According to PBEsol on rescaled r²SCAN geometries, ScAl [Pm-3m] (remark: not checked against measurements) has a bulk ballistic conductance per area at 300 K (along [001]) of 0.372 ×10¹⁵ S/m². At the PBEsol on rescaled r²SCAN geometries level, PdSi [Pnma] (remark: not checked against measurements) shows a bulk ballistic conductance per area at 300 K (along [100]) of 0.604 ×10¹⁵ S/m².